{"compound": "amorphous In-Ga-Zn oxide (In:Ga:Zn = 3:1:2)", "system": "Zn atom (bonded to 4 O; 2.66 Å from the defect) at interstitial H (charge +1; as a hydroxyl; nearest metals Zn at 2.5 Å, In at 2.5 Å, Zn at 2.7 Å, In at 2.8 Å and Ga at 3.5 Å)", "method": "HSE06 on r²SCAN geometries", "remark": "such values missed their lab check; a learned potential made the glass; includes a lasting rearrangement of the glass", "quadrupole coupling C_Q of ⁶⁷Zn [MHz]": -19.1}
{"compound": "amorphous indium gallium zinc oxide with an atomic ratio of In:Ga:Zn = 2:1:2", "system": "Zn atom (neighbours O at 1.98, 2.00 and 2.12 Å; H at 1.60 Å; nearest metal Ga at 2.85 Å; 1.6 Å from the defect) at an O vacancy holding one H (charge +1; as H on metal; the missing O was bonded to 2 In, 1 Ga and 1 Zn; nearest metals Zn at 1.9 Å, In at 2.2 Å, Ga at 2.4 Å, In at 2.6 Å and Zn at 3.1 Å)", "method": "HSE06 on r²SCAN geometries", "remark": "such values missed their lab check; a learned potential made the glass", "quadrupole coupling C_Q of ⁶⁷Zn [MHz]": 28.3, "field-gradient asymmetry η": 0.64}